Calculations on ordered RuGe0.5Si0.5 in Pmn2_1, #31 with MACE-MPA-0 (machine-learned potential) yield a formation energy from the elements of -0.4 eV atom⁻¹.
With SevenNet-l3i5 (machine-learned potential), we obtain for Al1 As3 Ga2 in P3m1, #156 a formation energy from the elements of -0.4 eV atom⁻¹.
With r2SCAN meta-GGA, we obtain for Mo1 Nb1 Si6 Ti1 in P2, #3 a formation energy from the elements of -0.5 eV atom⁻¹.
With DFT (PBE), we obtain for Pb6 S1 Se5 in Cm, #8 a formation energy from the elements of -0.5 eV atom⁻¹.
In experiments on SiC (β, F-43m), the formation enthalpy is -65 kJ/mol (298.15 K). Calculations on rock-salt carborundum in Fm-3m, #225 with SevenNet-l3i5 (machine-learned potential) yield a formation energy from the elements of 0.5 eV atom⁻¹.
Calculations on TaPdGe in P4/nmm with r2SCAN+rVV10 (remark: doubtful: it includes the strain energy of another functional's geometry) yield a formation energy from the elements of -0.2 eV atom⁻¹.
Calculations on Hf1 O6 Si2 in C222, #21 with DFT (PBE) yield a formation energy from the elements of -3.0 eV atom⁻¹.
Calculations on Al1 C1 Hf1 Ta1 in P-3m1, #164 with DFT (PBEsol) yield a formation energy from the elements of -0.7 eV atom⁻¹.